First-principles data

According to rSCAN, NbW in Pm3̄m (remark: doubtful: it includes the strain energy of another functional's geometry) has a mixing energy relative to Nb and W in the Im3̄m structure of -40.28 meV atom⁻¹.